First-principles data

reaction [VO2(OH)2]⁻ + H4SiO4 ⇌ [VO2(H3SiO4)(OH)]⁻ + H2O in aqueous solution, ligand, in any protonation state: silicate by r2SCAN-D4/SMD//B3LYP-D4 with no outer waters (remark: not checked against measurements, and ωB97M-V/SMD's mean absolute error on binding constants is 8.1 log units) => base-10 logarithm of the equilibrium constant at 25 °C 2.1
reaction of [B(OH)3] with C2H5NO2 in water to give [B(C2H4NO2)(OH)2] and H2O, ligand, in any protonation state: glycinate by ωB97M-V/SMD//B3LYP-D4 with 12 explicit outer waters plus a DLPNO-CCSD(T) correction found without them (remark: not checked against measurements, and ωB97M-V/SMD's mean absolute error on binding constants is 1.8 log units) => base-10 logarithm of the equilibrium constant at 25 °C -2.4
reaction [TaCl(OH)4(H2O)] + Cl⁻ + H⁺ ⇌ [TaCl2(OH)3(H2O)] + H2O in aqueous solution by PBE0-D3(BJ)/SMD//B3LYP-D4 with 12 explicit outer waters (remark: not checked against measurements, and ωB97M-V/SMD's mean absolute error on binding constants is 1.8 log units) => base-10 logarithm of the equilibrium constant at 25 °C -4.5
reaction [NbOF4(H2O)]⁻ + HF ⇌ [NbF5(OH)]⁻ + H2O in aqueous solution by LC-ωPBE-D3(BJ)/SMD//B3LYP-D4 with no outer waters (remark: not checked against measurements, and ωB97M-V/SMD's mean absolute error on binding constants is 8.1 log units) => base-10 logarithm of the equilibrium constant at 25 °C 3.4
the aqueous equilibrium [WO(O2)2(OH)(H2O)]⁻ + H2O2 ⇌ [WO(HO2)(O2)2(H2O)]⁻ + H2O, ligand, in any protonation state: peroxide by r2SCAN-D4/SMD//B3LYP-D4 with no outer waters (remark: not checked against measurements, and ωB97M-V/SMD's mean absolute error on binding constants is 8.1 log units; a structure keeps a stray imaginary mode) => base-10 logarithm of the equilibrium constant at 25 °C -0.1
ligand substitution in aqueous medium ([WO2(OH)2(H2O)2] + C9H7NO ⇄ [WO2(C9H6NO)(OH)(H2O)] + 2 H2O), ligand, in any protonation state: 8-hydroxyquinolinate by ωB97M-V/SMD//B3LYP-D4 with 12 explicit outer waters (remark: not checked against measurements, and ωB97M-V/SMD's mean absolute error on binding constants is 1.8 log units) => base-10 logarithm of the equilibrium constant at 25 °C 8.5, ΔG°_rxn(25 °C) -48.8 kJ/mol
the aqueous equilibrium [Zr(OH)2(H2O)6]²⁺ + NH3 ⇌ [Zr(NH3)(OH)2(H2O)5]²⁺ + H2O by ωB97M-V/SMD//B3LYP-D4 with no outer waters (remark: not checked against measurements, and ωB97M-V/SMD's mean absolute error on binding constants is 8.1 log units) => base-10 logarithm of the equilibrium constant at 25 °C 2.8, ΔG°_rxn(25 °C) -15.9 kJ/mol
the aqueous equilibrium [TaF4(OH)2]⁻ + HF ⇌ [TaF5(OH)]⁻ + H2O by r2SCAN-D4/SMD//B3LYP-D4 with no outer waters (remark: not checked against measurements, and ωB97M-V/SMD's mean absolute error on binding constants is 8.1 log units) => base-10 logarithm of the equilibrium constant at 25 °C 8.3
ligand exchange [Ge(OH)6]²⁻ + H3PO4 → [Ge(HPO4)(OH)4]²⁻ + 2 H2O in water, ligand, in any protonation state: phosphate by r2SCAN-D4/SMD//B3LYP-D4 with 12 explicit outer waters (remark: not checked against measurements, and ωB97M-V/SMD's mean absolute error on binding constants is 1.8 log units) => base-10 logarithm of the equilibrium constant at 25 °C 5.3
the aqueous equilibrium [VO2(OH)2]⁻ + H3PO4 ⇌ [VO2(H2PO4)(OH)]⁻ + H2O, ligand, in any protonation state: phosphate by r2SCAN-D4/SMD//B3LYP-D4 with 12 explicit outer waters (remark: not checked against measurements, and ωB97M-V/SMD's mean absolute error on binding constants is 1.8 log units) => base-10 logarithm of the equilibrium constant at 25 °C 1.3
aqueous complexation reaction [TiO(H2O)5]2+ + C2H2O4 = [TiO(C2H2O4)(H2O)4]2+ + H2O, ligand, in any protonation state: oxalate by ωB97M-V/SMD//B3LYP-D4 with 12 explicit outer waters (remark: not checked against measurements, and ωB97M-V/SMD's mean absolute error on binding constants is 1.8 log units; a structure keeps a stray imaginary mode) => base-10 logarithm of the equilibrium constant at 25 °C 2.1, ΔG°_rxn(25 °C) -11.9 kJ/mol
reaction of [Si(OH)4] with C2H6O2 in water to give [Si(C2H5O2)(OH)3] and H2O, ligand, in any protonation state: ethylene glycol by r2SCAN-D4/SMD//B3LYP-D4 with 12 explicit outer waters (remark: not checked against measurements, and ωB97M-V/SMD's mean absolute error on binding constants is 1.8 log units) => base-10 logarithm of the equilibrium constant at 25 °C -2.2
aqueous-phase ligand substitution step [TiOF(OH)3]²⁻ + HF ⇄ [TiOF2(OH)2]²⁻ + H2O by LC-ωPBE-D3(BJ)/SMD//B3LYP-D4 with no outer waters (remark: not checked against measurements, and ωB97M-V/SMD's mean absolute error on binding constants is 8.1 log units) => base-10 logarithm of the equilibrium constant at 25 °C 12.7
reaction of [Hf(OH)4(H2O)2] with HF in water to give [HfF(OH)3(H2O)2] and H2O by ωB97M-V/SMD//B3LYP-D4 with no outer waters (remark: not checked against measurements, and ωB97M-V/SMD's mean absolute error on binding constants is 8.1 log units) => base-10 logarithm of the equilibrium constant at 25 °C 12.3, ΔG°_rxn(25 °C) -70.0 kJ/mol
aqueous-phase reaction [TiO(H2O)5]²⁺ + C6H8O7 → [Ti(C6H7O7)(OH)(H2O)3]²⁺ + 2 H2O, ligand, in any protonation state: citrate by PBE0-D3(BJ)/SMD//B3LYP-D4 with 12 explicit outer waters (remark: not checked against measurements, and ωB97M-V/SMD's mean absolute error on binding constants is 1.8 log units) => base-10 logarithm of the equilibrium constant at 25 °C 2.8
reaction of [Hf(OH)4(H2O)2] with C2H4O3 in water to give [Hf(C2H2O3)(OH)2(H2O)3] and H2O, ligand, in any protonation state: glycolate by r2SCAN-D4/SMD//B3LYP-D4 with 12 explicit outer waters (remark: not checked against measurements, and ωB97M-V/SMD's mean absolute error on binding constants is 1.8 log units) => base-10 logarithm of the equilibrium constant at 25 °C 7.4